* the gas-phase reaction Ti(SiMe3)(NMe2)3 → Ti(NMe2)3 + SiMe3: ωB97M-V//PBE0-D3(BJ) (remark: not checked against measurements) reaction enthalpy for bond cleavage at 298 K 225.5 kJ mol⁻¹, reaction Gibbs energy, ΔrG, at T = 298 K and p = 1 bar 168 kJ mol⁻¹, reaction Gibbs energy, ΔrG, at T = 500 K and p = 1 bar 128 kJ mol⁻¹, reaction Gibbs energy, ΔrG, at T = 700 K and p = 1 bar 89 kJ mol⁻¹
* gas-phase reaction MoF(OH)4 → Mo(OH)4 + F: CCSD(T)//PBE0-D3(BJ) reaction enthalpy for bond cleavage at 298 K 446.9 kJ mol⁻¹
* gas-phase reaction Fe(dmamp)2 → Fe(dmamp) + dmamp, dmamp: 1-dimethylamino-2-methyl-2-propoxo: ωB97M-V//PBE0-D3(BJ) (remark: not checked against measurements; the functionals disagree widely; a ground state's spin is unsure) reaction enthalpy for bond cleavage at 298 K 476.2 kJ mol⁻¹, reaction Gibbs energy, ΔrG, at T = 298 K and p = 1 bar 410 kJ mol⁻¹, reaction Gibbs energy, ΔrG, at T = 500 K and p = 1 bar 362 kJ mol⁻¹, reaction Gibbs energy, ΔrG, at T = 700 K and p = 1 bar 314 kJ mol⁻¹
* the gas-phase reaction SeH(SH) → SeH + SH: ωB97M-V//PBE0-D3(BJ) (remark: not checked against measurements) reaction enthalpy for bond cleavage at 298 K 231.5 kJ mol⁻¹, reaction Gibbs energy, ΔrG, at T = 298 K and p = 1 bar 195 kJ mol⁻¹, reaction Gibbs energy, ΔrG, at T = 500 K and p = 1 bar 169 kJ mol⁻¹, reaction Gibbs energy, ΔrG, at T = 700 K and p = 1 bar 144 kJ mol⁻¹
* gas-phase reaction InCl2(NC4H8) → InCl2 + NC4H8, NC4H8: pyrrolidino: PBE0-D3(BJ) (remark: not checked against measurements) reaction enthalpy for bond cleavage at 298 K 207.3 kJ mol⁻¹, reaction entropy ΔSr (298 K, 1 bar) 176 J/(mol K)
* gas-phase reaction AlH2(NiPr2) → AlH2 + NiPr2: ωB97M(2)//PBE0-D3(BJ) (remark: not checked against measurements) reaction enthalpy for bond cleavage at 298 K 396.1 kJ mol⁻¹
* gas-phase reaction PdCp(allyl) → PdCp + allyl: r2SCAN-D4//PBE0-D3(BJ) (remark: not checked against measurements; a structure keeps a stray imaginary mode) reaction enthalpy for bond cleavage at 298 K 308.2 kJ mol⁻¹
* the gas-phase reaction Hf(NMe2)3(OCH2CF3) → Hf(NMe2)3 + OCH2CF3: ωB97M(2)//PBE0-D3(BJ) (remark: not checked against measurements) reaction enthalpy for bond cleavage at 298 K 528.7 kJ mol⁻¹
* the gas-phase reaction Y(OAc)3 → Y(OAc)2 + OAc: ωB97M(2)//PBE0-D3(BJ) (remark: not checked against measurements; the functionals disagree widely) reaction enthalpy for bond cleavage at 298 K 596.8 kJ mol⁻¹
* gas-phase reaction TiPh(NMe2)3 → Ti(NMe2)3 + Ph: PBE0-D3(BJ) (remark: not checked against measurements) reaction enthalpy for bond cleavage at 298 K 308.3 kJ mol⁻¹, reaction entropy ΔSr (298 K, 1 bar) 182 J/(mol K)
* gas-phase reaction MoCl5(AsH3) → MoCl5 + AsH3: PBE0-D3(BJ) (remark: this method missed its lab check) reaction enthalpy for bond cleavage at 298 K 48.6 kJ mol⁻¹, reaction entropy ΔSr (298 K, 1 bar) 127 J/(mol K)
* gas-phase reaction AgCl → Ag + Cl: ωB97M-V//PBE0-D3(BJ) reaction enthalpy for bond cleavage at 298 K 326.7 kJ mol⁻¹, reaction Gibbs energy, ΔrG, at T = 298 K and p = 1 bar 299 kJ mol⁻¹, reaction Gibbs energy, ΔrG, at T = 500 K and p = 1 bar 280 kJ mol⁻¹, reaction Gibbs energy, ΔrG, at T = 700 K and p = 1 bar 261 kJ mol⁻¹